Within non-spin-polarized r2SCAN+rVV10//rev-vdW-DF2 in VASP, SiF2I2* → SiF2I* + I* on the (110) surface of CoSi2 (remark: the same calculation in rev-vdW-DF2 missed its lab check; these minima needn't be the lowest) is found to have a forward E_b with the local minimum just ahead of the TS on the path as initial state of 0.151 eV and a reverse barrier from the local minimum just after the transition state of 1.226 eV. The ligand transfer O* + Hacac → O-H* + acac*, which hands acac to a top La atom (originally bonded to 6 O) on bare hexagonal La2O3(0001) (1.20 nm² cell) was studied in RPBE//r2SCAN+rVV10 (remark: not checked against measurements), where its adsorption energy of the reactant in the initial state, negative when bound equals 0.18 eV and its reaction energy relative to the separated reactants equals -0.13 eV. Within LAK on r2SCAN geometries, an In atom (bonded to 5 O and 1 H; to 5 O without the defect; 1.90 Å from the defect) at interstitial H (charge -1; as H on metal; nearest metals In at 1.8 Å, In at 1.9 Å, In at 2.8 Å, Ga at 3.1 Å and In at 3.5 Å) in amorphous In-Ga-Zn oxide (In:Ga:Zn = 5:1:6) (remark: such values missed their lab check, which had only other elements; a learned potential made the glass; usually not the lowest form at this charge; includes a lasting rearrangement of the glass) is found to have a C_Q(¹¹⁵In) of -265 MHz. Within ωB97X-D3(BJ), the gas-phase protolysis Ta((CH3)3CN)(N(CH3)2)3 + N2H4 → Ta((CH3)3CN)(N(CH3)2)2(NH2NH) + HN(CH3)2 is found to have a length of the new tantalum–nitrogen bond in the first reaction product of 2.00 Å, a BO_Mayer(Ta–N) of the new bond in product 1 of 1.18, a charge on Ta in the first product from Hirshfeld population analysis of 0.65 e, a newly formed H–N bond distance in product 2 of 1.01 Å and a MBO(H–N) for the new bond in the second product of 0.98. O-site F in amorphous Ga-Zn mixed oxide ([Ga]:[Zn] = 1:5) (Fermi level at the conduction band minimum, against ½F2 and ½O2) was studied in HSE06 (relaxed in HSE06) (remark: a learned potential made the glass; not checked against measurements), where its standard deviation of the site-dependent formation energy for the charge state q = +1 equals 0.36 eV. The band of the bend of OH bonded to Si (6 modes per cell) at the reacting site before the step O-H* + HfCl4 → O-HfCl3* + HCl on α-quartz SiO2(10-10) with a vicinal OH density of 7.6 per nm² (1.3 nm² cell) was studied in r2SCAN+rVV10 (remark: such values missed their lab check in r2SCAN+rVV10), where its minimum harmonic wavenumber among the band's modes equals 992 cm-1, its ν̃_harm of the band's highest-wavenumber component equals 1051 cm-1, its harmonic infrared absorption frequency for surface-normal polarisation equals 1034 cm-1 and its IR frequency in the harmonic approximation, with the E-field along the surface equals 1024 cm-1. Within r2SCAN, an In atom (neighbours O at 2.10, 2.11, 2.12, 2.39 and 2.48 Å; nearest metal Ga at 2.92 Å; 2.01 Å from the defect) at an O vacancy with one H 4.0 Å away (charge 0; as H on metal; the missing O was bonded to 2 In and 2 Zn; the metals nearest to the vacant site are Ga at 1.8 Å, In at 2.0 Å, Zn at 2.1 Å, Zn at 2.8 Å and Zn at 3.3 Å) in amorphous In-Ga-Zn-O (In:Ga:Zn = 1:1:2) (remark: not checked against measurements; a learned potential made the glass; this method's Ga and In couplings were 30 to 70% too small in two measured radicals; the isotropic part lacks core polarization; this form is never the stable one in HSE06) is found to have an A_iso(¹¹⁵In) of 654 MHz, a ¹¹⁵In A-tensor principal value (smallest by absolute value) of 623 MHz, an A_mid(¹¹⁵In) (hyperfine principal value of intermediate magnitude) of 627 MHz and a principal hyperfine parameter A_ii of ¹¹⁵In (largest in magnitude) of 711 MHz. gaseous SnH(OMe)3 (name: hydridotrimethoxotin) was studied in binary-encounter-Bethe (BEB) theory on G0W0 levels//ωB97X-D3(BJ) (remark: this method missed its lab check), where its peak electron-impact TICS equals 18.4 Å². Within r2SCAN+rVV10, diamond(111), with one H on each top C atom, after replacing 13.7 H per nm² by Cl (0.88 nm² cell) (remark: from a provisional projection; this coverage is unstable against its neighbours, or a lower structure was missed) is found to have a mean ICOHP for Cl-C pairs where the added Cl binds to 1 C of -7.57 eV and an ICOBI_avg (Cl–C) for added Cl with 1 Cl–C bonds of 0.94. Within r2SCAN+rVV10 on r2SCAN geometries, Y interstitial in hydrogenated amorphous silicon carbonitride (a-SiCN:H, 21 at.% H) (Fermi level at mid-gap) (remark: not checked against measurements; the glass is a bond-switching model; the guest binds to a flaw of the glass in some cells) is found to have a thermodynamically stable charge state of 1 e. Within RPBE on r2SCAN+rVV10 geometries, a zero-bias MIM junction of FE Hf0.5Zr0.5O2(111) (Pca2_1) with Ru(0001) on both sides (6 cation planes thick, ordered alloy, hcp Ru strained to fit the film, abrupt single-domain model, polarization counted from cubic fluorite, with Hf in place of all the outermost cations at its top interface, polarized toward the top interface) (remark: not checked against measurements) is found to have a normal component of the electric field within the film (negative if directed against the polarisation) of 0.6 MV/cm. one Ru atom filling a single Ni vacancy 4.3 Å beneath the Al-terminated (100) facet of NiAl was studied in r2SCAN+rVV10 on rescaled rev-vdW-DF2 geometries (remark: the same calculation in rev-vdW-DF2 missed its lab check on pure metals; the clean slab may be magnetic), where its energy to replace one nickel atom with ruthenium, using solid ruthenium and ferromagnetic solid nickel as reservoirs equals -0.06 eV.